Simulation summary

According to r2SCAN+rVV10, monoclinic FrAt2 (C2/m, No. 12) has a ΔEf of -1.01 eV per atom.
According to r²SCAN, Ga4B6O15 (R3) has a ΔEf of -2.35 eV per atom.
At the r²SCAN level, orthorhombic VWB2 (Pmc21, No. 26) shows a ΔEf of -0.69 eV per atom.
According to r2SCAN+rVV10, Ba3PN (Pmc21) has a ΔEf of -0.95 eV per atom.
According to r²SCAN, tetragonal La2Pd3CuSb4 (P-4m2, No. 115) has a ΔEf of -0.86 eV per atom.
At the r²SCAN level, tetragonal CaMg2Pd3 (P4/mmm, No. 123) shows a ΔEf of -0.66 eV per atom.
According to r2SCAN+U, tetragonal Sr3Mn2O5Cl2 (I4/mmm, No. 139) has a ΔEf of -2.67 eV per atom.
According to r²SCAN, YCo2Sn2 (P21/m) has a ΔEf of -0.22 eV per atom.
At the r²SCAN level, orthorhombic RhPd2 (Immm, No. 71) shows a ΔEf of 0.06 eV per atom.
According to r²SCAN, orthorhombic La2Pt6GaSi (Pmmn, No. 59) has a ΔEf of -1.08 eV per atom.
At the r2SCAN+rVV10 level, monoclinic LiAg2Bi3Se6 (C2/m, No. 12) shows a ΔEf of -0.49 eV per atom.
At the r2SCAN+U+rVV10 level, monoclinic SrNi2Te3O8Cl2 (P21/c, No. 14) shows a ΔEf of -1.52 eV per atom.
According to r²SCAN, TiNbVAl (F-43m) has a ΔEf of -0.28 eV per atom.
According to r²SCAN, tetragonal TaNiRhPt (I-4m2, No. 119) has a ΔEf of -0.60 eV per atom.
According to r²SCAN, Ba2Ni2Ga (C2/c) has a ΔEf of -0.13 eV per atom.
According to r²SCAN, tetragonal AcPt2Si2 (P4/nmm, No. 129) has a ΔEf of -1.11 eV per atom.